- aminated m-HfO$_2$(001) with 3.8 bridging NH$_2$/nm² and 3.8 bridging OH/nm², reaction MoF6 → MoF5* + F*, 1.06 nm² cell: optB88-vdW//r²SCAN+rVV10 (remark: r2SCAN+rVV10 missed its lab check on barriers; other bonds change too; the slab has a lower form) E$_{TS}$ − E(separated reactants) -0.89 eV